Cu2CdGeTe4(001) [I-42m] covered by Pd(100) [Fm-3m] by r2SCAN+rVV10 with HSE06 band edges (remark: this method failed a lab check: a barrier's change between two metals on one substrate) => n-type Schottky barrier height 0.362 eV, p-type Schottky barrier height 0.163 eV
Rh(111)/monolayer SnSe2 junction by r2SCAN+rVV10 with HSE06 band edges (remark: the sheet didn't stay whole; this method failed a lab check: a barrier's change between two contacts, against spectra) => n-type Schottky barrier height 0.0794 eV, p-type Schottky barrier height 1.36 eV
P-6m2 MoP(10-10) on Pa-3 MgSe2(100) by r2SCAN+rVV10 with HSE06 band edges (remark: this method failed a lab check: a barrier's change between two metals on one substrate) => n-type Schottky barrier height 1.33 eV, p-type Schottky barrier height 1.33 eV
Au/CdZnTe2(001) Schottky contact by r2SCAN with HSE06 band edges (remark: this method failed a lab check: a barrier's change between two contacts on one III–V crystal; this method failed a lab check: a barrier's change between two nitrides or other such compounds on Si or Ge) => n-type Schottky barrier height 0.675 eV, p-type Schottky barrier height 0.801 eV
Bi(0001) on HfO2(−111) (baddeleyite structure) by r2SCAN+rVV10 with HSE06 band edges => n-type Schottky barrier height 2.03 eV
AlGaAs2(001) [P-4m2] [zincblende (100)] covered by Cu(100) [Fm-3m] by r2SCAN+rVV10 with HSE06 band edges (remark: this method failed a lab check: a barrier's change between two metals on one substrate) => n-type Schottky barrier height 0.973 eV, p-type Schottky barrier height 0.777 eV
AlF3(0001) [R-3c] covered by C(0001) [P63/mmc] by r2SCAN+rVV10 with HSE06 band edges (remark: this method failed a lab check: a barrier's change between two metals on one substrate) => n-type Schottky barrier height 0.527 eV, p-type Schottky barrier height 10.2 eV
CaO(100) [Fm-3m] covered by Ni(100) [Fm-3m] by r2SCAN+rVV10 with HSE06 band edges (remark: this method failed a lab check: a barrier's change between two metals on one substrate) => n-type Schottky barrier height 2.12 eV, p-type Schottky barrier height 3.19 eV